When a (110) slab of LiAg$_2$Ge (thickness ≈ 9 Å, Pd substituted for the outermost Ag) is calculated with PBE, the vacuum work function is 4.21 eV. We ran PBE on the NbWMo(0 1 0) surface (Fmm2) (9.0 Å slab) and found that its vacuum work function is 4.71 eV. We ran PBEsol on a (111) slab of PtNi$_3$ (thickness ≈ 8 Å, Ge substituted for the outermost Pt) and found that its vacuum work function is 5.01 eV. We ran LDA on the Mo$_2$CoNi(1 1 0) surface (Pmmm) (4.3 Å slab) and found that its vacuum work function is 5.23 eV. We ran LDA on a (0001) slab of In (indium metal) (thickness ≈ 14 Å, Sn substituted for the outermost In) and found that its vacuum work function is 4.45 eV. When the hexagonal close-packed zinc metal(0001) surface (9.8 Å slab) is calculated with PBE+D3(BJ), the vacuum work function is 4.08 eV. Experimentally, it has a work function of 4.26 eV ((0001) face, photoelectric). When the MnFeNi$_2$(1 0 0) surface (I-4m2) (7.1 Å slab) is calculated with r²SCAN, the vacuum work function is 4.25 eV. When the (110) surface of half-Heusler TiPtGe (F-43m) (6.2 Å film) is calculated with PBE, the vacuum work function is 4.09 eV. We ran PBE on the (0 1 0) surface plane of LaNiC$_2$ (lanthanum nickel dicarbide) (Amm2) (9.1 Å slab) and found that its vacuum work function is 3.38 eV. When the (0 1 0) surface plane of TiSi (titanium monosilicide) (Cmmm) (10.5 Å slab) is calculated with r²SCAN, the vacuum work function is 3.63 eV. We ran PBE on the CoNi$_2$Si$_6$(11-20) surface (P-3m1) (5.7 Å slab) and found that its vacuum work function is 4.93 eV. We ran PBEsol on the TaWN$_2$(11-20) surface (P-6m2) (4.4 Å slab) and found that its vacuum work function is 4.13 eV.